Compound & Theory & Remark & Result \\
\hline
the reaction WO2Cl2* + SiH3* → WO2Cl* + SiH3Cl* on W(110) & rev-vdW-DF2 & - & W-Cl bond length in the transition state (breaking bond) 3.03 Å; Cl···Si distance in the TS geometry (bond making) 2.19 Å; ν$_{imag}$ of the transition state (magnitude, slab frozen) 20 cm-1; q$_{ads}$(TS), net Bader charge -1.96 e; zero-point energy correction to the forward activation energy 0.00 eV \\
the reaction WO2Cl2* → WO2Cl* + Cl* on Si-terminated tetragonal WSi2(112) & rev-vdW-DF2 & it probably has a faster way to split & W-Cl bond length in the transition state (breaking bond) 4.03 Å; ν$_{imag}$ of the transition state (magnitude, slab frozen) 8 cm-1; q$_{ads}$(TS), net Bader charge -1.46 e; zero-point energy correction to the forward activation energy -0.01 eV \\